TlAgSbBr₆ [#163]; r2SCAN+rVV10; average volume per atom 32 Å³/atom
YPdCu₂Ga₄ [#166]; DFT-r2SCAN; mean imaginary part of the interband dielectric function from 800 to 2500 nm 31
Y₃Mg₃Pt₂Al [#189]; DFT-r2SCAN; absorptive part of the interband relative permittivity at 0.5 eV 88; absorptive part of the interband relative permittivity at 0.75 eV 43; absorptive part of the interband relative permittivity at 1 eV 31; absorptive part of the interband relative permittivity at 1.25 eV 25; absorptive part of the interband relative permittivity at 1.5 eV 26; absorptive part of the interband relative permittivity at 2 eV 17
Ti₅Co₄Au [#123]; DFT-r2SCAN; Re ε_r at 633 nm wavelength 7.0; ε_2 at 633 nm 16